Calculated properties

DD-PBE0 on HSE06 geometries run on GaN, interstitial silver (Ag_i), charge +2, spin 1/2, about Cs symmetry, nucleus: Ga with 4 N at 1.88 to 2.03 Å and 1 Ag at 2.53 Å, 4.24 Å from the atom with the most spin, mean of 2 alike finished: quadrupole coupling eQVzz/h of ⁶⁹Ga = -31.3 MHz, net spin on the atom (in its Voronoi cell) = 0.000 electrons
hybrid DFT (HSE06) run on Si2N2O (Cmc21), vacancy of O next to a vacancy of Si, in its lowest form at each charge (remark: not checked against measurements) finished: relaxation volume (charge -2, Fermi level at the valence band top) = 11.2 Å³, relaxation volume (charge -2, Fermi level at the conduction band bottom) = -7.4 Å³, slope of the formation energy with tensile biaxial strain in the (001) plane (charge -2, Fermi level at the valence band top) = -124 meV/%, slope of the formation energy with tensile strain under uniaxial stress along [100] (charge -2, Fermi level at the valence band top) = -2 meV/%
r2SCAN on HSE06 geometries run on monoclinic ZrO2 (P21/c), Cl on O's site next to Mg on Zr's site, charge 0, spin 1/2, on the O site with 3 Zr at a mean 2.09 Å, about C1 symmetry, nucleus: O with 3 Zr at 2.05 to 2.13 Å, 2.69 Å from the atom with the most spin (remark: this charge is never the stable one; in a test radical the isotropic part was over 25% off the all-electron value) finished: isotropic ¹⁷O hyperfine coupling a = -8.21 MHz, axial ¹⁷O hyperfine coupling b (A∥ = a + 2b) = -7.02 MHz
RPBE//rev-vdW-DF2 run on Mo(CH2CHCH2)Cp(CO)2 adsorbed on Mo(110) precovered with 9.1 CO per nm², 1.75 nm² of surface per periodic cell (remark: the same calculation in rev-vdW-DF2 missed its lab check on clean surfaces) finished: adsorption energy (negative if bound) = 1.27 eV
harmonic transition-state theory on r2SCAN+rVV10//rev-vdW-DF2 run on reaction Ti(CH3CH(CH2)CH3)CpCl2* → Ti(CH3C(CH2)CH3)CpCl2* + H* on Al-terminated Al3Ti(110) (remark: the same calculation in rev-vdW-DF2 missed its lab check on barriers; an adsorbate's ring lies on the surface, and has nearly left its metal; the barrier may be too low, as DFT didn't follow the whole path) finished: log10 of the forward rate constant in s⁻¹ (200 °C) = 5.5, log10 of the forward rate constant in s⁻¹ (300 °C) = 6.8, log10 of the forward rate constant in s⁻¹ (400 °C) = 7.7
DFT (PBEsol) run on amorphous InGaZnO4 surface model (OH coverage = 6.9 nm⁻²), band of the O-H stretch of hydrogen-bonded OH bonded to Hf and In (one mode per cell) at the reacting site before the step O-H* + O-HfCl3* → (O)2HfCl2* + HCl (earlier: HfCl4 binds at O-H and loses Cl as HCl), cell covering 1.2 square nanometres (remark: one small patch, and a learned potential made the glass) finished: mean length of the stretching bonds = 1.036 Å
rev-vdW-DF2 run on subsurface interstitial N in stepped Ir(211), 7 N adatoms per cell (9.6 nm⁻²), the most weakly bound one moved to its preferred subsurface site no deeper than 2.15 Å while the rest remain adsorbed finished: vibrational frequency of N in the fixed host (lowest of three modes) = 577 cm⁻¹, vibrational frequency of N in the fixed host (middle of three modes) = 635 cm⁻¹, vibrational frequency of N in the fixed host (highest of three modes) = 727 cm⁻¹
r2SCAN-D4//ωB97X-D3(BJ) run on the reactant complex of the gas-phase ligand exchange BBr2CH3 + Al(CH3)3 → BBr(CH3)2 + Al(CH3)2Br, singlet (remark: not checked against measurements) finished: enthalpy at 298 K relative to the separated reactants = -35.0 kJ/mol
hybrid DFT (HSE06) run on V_O + 2 H near the m-HfO2(001)/a-SiO2 interface, 0.2 Å from interface 1, on the monoclinic HfO2 side (remark: one site in one model; a metastable level; includes a wider rearrangement of the stack; this method missed its lab check) finished: transition level above valence band of monoclinic HfO2 (+1/0) = 2.57 eV
r2SCAN+rVV10 run on one Cd atom on a free-standing octahedral (1T) ZrS2 monolayer missing one S atom from its upper face, relaxed adsorption geometry, approach from above finished: Bader charge of Cd = 0.17 e, shortest Cd-Zr distance = 3.19 Å
DFT (r2SCAN) run on a-In–Ga–Zn–O with cation ratio In:Ga:Zn = 5:1:3, O atom (bonded to 2 In and 1 Ga; 2.68 Å from the defect) at interstitial H (charge -1; as a hydroxyl; nearest metals In at 2.5 Å, In at 2.6 Å, In at 2.6 Å, Ga at 2.7 Å and Zn at 3.0 Å) (remark: such values missed their lab check; a learned potential made the glass; it may ionize in a larger cell; metals trap two of the electrons, and in HSE06 such forms are almost never as stable as charge +1) finished: quadrupole coupling C_Q of ¹⁷O = 4.80 MHz, field-gradient asymmetry η = 0.43
DFT (PBEsol) run on perovskite-phase CaTiO3 with 1 lanthanum and 1 sodium co-substituted for calcium in every 8 formula units, lowest-energy configuration found, zero stress, space group Pm, pseudocubic axes with a ≤ b ≤ c (remark: not checked against measurements) finished: lattice constant a = 3.811 Å, lattice constant b = 3.815 Å, lattice constant c = 3.832 Å, volume per formula unit = 55.71 Å³
r2SCAN with HSE06 band edges run on monoclinic B4C (Cm, No. 8), substitutional selenium impurity at the carbon site (SeC), at the 2a Wyckoff position with 6 B nearest neighbours, average distance 1.74 Å (remark: a further charge may be stable) finished: highest stable charge = 2 e, lowest stable charge = -2 e
hybrid DFT (HSE06) run on Al7BN8 (Cm), Sc on Al's site, an ordered alloy, on the 4b site with 4 N neighbours at a mean 1.90 Å (remark: less sure for a partly filled d or f shell; the carriers may be the host's own; a charge may not be stable; the host's gap may be too narrow) finished: transition level above valence band (-1/-2) = 4.71 eV, transition level below conduction band (-1/-2) = 0.34 eV
LAK on r2SCAN geometries run on amorphous In-Ga oxide (In:Ga = 1:5), O atom (bonded to 2 In and 2 Ga at 1.91 to 2.19 Å), defect-free, quenched sample 6 (remark: such values missed their lab check; a learned potential made the glass) finished: quadrupole coupling C_Q of ¹⁷O = 3.70 MHz
HSE06 ΔSCF on r2SCAN geometries run on amorphous ternary oxide containing indium and zinc in a mole ratio of 5 to 1, O atom (neighbours In at 2.10 Å (which has 5 O), In at 2.11 Å (5 O), In at 2.14 Å (5 O); 1.68 Å from the defect) at an O vacancy (charge +2; the missing O was bonded to 3 In and 1 Zn; nearest metals In at 2.2 Å, In at 2.3 Å, Zn at 2.7 Å, In at 2.7 Å and In at 3.4 Å) (remark: not checked against measurements; a learned potential made the glass; without the cell's charged background, about 0.2 eV higher per unit of positive charge) finished: core-level O 1s binding-energy shift (relative to its element's mean in the defect-free film) = 0.22 eV
LC-ωPBE-D3(BJ)/SMD//B3LYP-D4 run on rupture of the Si–O linkage of Si(OSiH3)(OH)F-OSiH3 (a molecular model of SiO2) in water on attack by HO2⁻ (whose O–O linkage stays intact), 3 additional explicit H₂O, etchant at 1 mol L⁻¹, associative reaction path (remark: this method missed its lab check) finished: Gibbs energy barrier at 25 °C (largest rise from the reactants or any minimum reached first) = 70.4 kJ/mol, log10 of the Eyring rate per bond in s⁻¹ (25 °C, 1 mol/L of etchant) = 0.5
DFT (r2SCAN) run on amorphous ternary oxide containing indium and gallium in a mole ratio of 2 to 1, O atom (bonded to 2 In and 1 Ga; 3.37 Å from the defect) at an O vacancy holding one H (charge +1; as H on metal; the missing O was bonded to 4 In; nearest metals In at 2.2 Å, In at 2.2 Å, In at 2.5 Å, In at 2.6 Å and Ga at 3.6 Å) (remark: such values missed their lab check; a learned potential made the glass) finished: quadrupole coupling C_Q of ¹⁷O = 5.23 MHz, field-gradient asymmetry η = 0.32
B2GP-PLYP-D3(BJ)//ωB97X-D3(BJ) run on gas-phase dissociative ionization e⁻ + VO(OEt)3 → V(OEt)3 + O⁺ + 2 e⁻ (remark: not checked against measurements) finished: thermochemical threshold energy at 0 K = 20.67 eV
rev-vdW-DF2 run on bare RuAl(110), ordered monolayer of the thiol C6H6S (R-SH → RS* + ½ H2, R = phenyl), 3.99 molecules per nm², 2 per cell (remark: this kind of calculation missed its lab check; r2SCAN+rVV10's magnetism here may be an artefact; such changes were mostly too negative; a ring has leant over, and binds through its carbons) finished: change in work function on coating = -1.63 eV
DFT (r2SCAN) run on Si (Fd-3m, No. 227), ordered alloy with N on 1 of 16 Si sites, electrically neutral R3m cell of Si15N, tensile test along [111], fully relaxed apart from the imposed strain (remark: run without spin, though a magnetic state lies lower at the highest stress; the cell distorts with no load, and only one orientation of that was followed) finished: volume change (at 15% tensile strain) = 11.7 %, volume change (at 17.5% tensile strain) = 13.8 %, volume change (at 20% tensile strain) = 15.8 %
DFT (PBEsol) run on boundary diffusion of Ti in hcp Ru along the (11-23)[1-100] symmetric tilt boundary (remark: the same calculation in r2SCAN missed its lab check; may depend on the cell's width) finished: migration barrier of the Ti interstitial or interstitialcy (along [11-2-2]) = 0.95 eV
PBEsol + Kubo-Greenwood run on cubic Rh (Fm-3m, No. 225), randomly placed Mg atoms on Rh sites, 12.0 defects per 100 lattice sites, static lattice, directionally averaged finished: residual resistivity = 40.3 μΩ cm, residual resistivity per defect concentration = 3.4 μΩ cm per % of sites
transition-state theory on PBEsol run on platinum adatom on tungsten (211) (remark: the same calculation in r2SCAN+rVV10 missed its lab check on barriers) finished: rate per path of hopping in the easiest direction (25 °C) = 25000 s⁻¹, rate per path of hopping in the easiest direction (100 °C) = 870000 s⁻¹, rate per path of hopping in the easiest direction (250 °C) = 5e+07 s⁻¹, rate per path of hopping in the easiest direction (400 °C) = 4.7e+08 s⁻¹